{"formula": "HfPtSe3Te", "sg": "P3m1", "case": "-1% biaxial strain in the (0001) plane", "xc": "PBE+D3(BJ)", "strain component in the direction normal to (0001) [%]": 0.870}
{"formula": "HfTiSi", "sg": "P6_3/mmc", "case": "-1.2% (0001) biaxial strain", "xc": "PBEsol", "strain component in the direction normal to (0001) [%]": 0.840}
{"formula": "SnSi7C8", "sg": "P3m1", "case": "-2.4% biaxial strain in the (0001) plane", "xc": "r2SCAN", "strain component in the direction normal to (0001) [%]": 0.514}
{"formula": "hexagonal gallium phosphide", "case": "+1.5% (0001) biaxial strain", "xc": "r2SCAN", "strain component in the direction normal to (0001) [%]": -0.494}
{"formula": "MgZnO2", "sg": "R-3m", "case": "+1.2% biaxial strain in the (0001) plane", "xc": "PBEsol", "strain component in the direction normal to (0001) [%]": -0.744}
{"formula": "ZnGeN2", "sg": "R3m", "case": "+1.6% biaxial strain in the (0001) plane", "xc": "PBEsol", "strain component in the direction normal to (0001) [%]": -0.821}
{"formula": "Mg2AsCl", "sg": "R3m", "case": "-3% (0001) biaxial strain", "xc": "PBEsol", "strain component in the direction normal to (0001) [%]": 4.264}
{"formula": "W2Se3Te", "sg": "P3m1", "case": "+0.5% (0001) biaxial strain", "xc": "rev-vdW-DF2", "strain component in the direction normal to (0001) [%]": -0.232}
{"formula": "Ti4HfC2N3", "sg": "R3m", "case": "+0.5% (0001) biaxial strain", "xc": "r2SCAN", "strain component in the direction normal to (0001) [%]": -0.266}
{"formula": "RuIr", "sg": "P-6m2", "case": "-2.4% biaxial strain in the (0001) plane", "xc": "PBE", "strain component in the direction normal to (0001) [%]": 1.544}
{"formula": "ZnCoAsBr", "sg": "R3m", "case": "-1.2% (0001) biaxial strain", "xc": "PBEsol", "strain component in the direction normal to (0001) [%]": 0.695}
{"formula": "β-gallium(II) sulfide", "case": "+1.5% (0001) biaxial strain", "xc": "PBE+D3(BJ)", "strain component in the direction normal to (0001) [%]": -0.766}
{"formula": "Ti2Si3C5", "sg": "R3m", "case": "+3% (0001) biaxial strain", "xc": "PBE", "strain component in the direction normal to (0001) [%]": -1.500}
{"formula": "MoNbSe2Te2", "sg": "P-6m2", "case": "+2% (0001) biaxial strain", "xc": "rev-vdW-DF2", "strain component in the direction normal to (0001) [%]": -0.917}
{"formula": "SnTiSe4", "sg": "P3m1", "case": "-1% (0001) biaxial strain", "xc": "PBE+D3(BJ)", "strain component in the direction normal to (0001) [%]": 0.657}
{"formula": "Al2GaInO6", "sg": "R3", "case": "-1.6% (0001) biaxial strain", "xc": "PBE", "strain component in the direction normal to (0001) [%]": 1.083}